Calculated properties

Calculations on lutetium cobaltite perovskite (1 2 1) (No. 62) (no spin) with r²SCAN yield an E_surf of 1.83 J/m2.
With r²SCAN, we obtain for Mn3CoAs4 (10-10) (No. 164) an E_surf of 0.98 J/m2.
With r²SCAN+rVV10, we obtain for In8As7NS32 (1 0 1) (No. 81) (remark: perhaps lowered by a distortion) an E_surf of 0.48 J/m2.
Calculations on ordered In0.5Al0.5P (1 3 0) (No. 26) with r²SCAN+rVV10 yield an E_surf of 0.91 J/m2.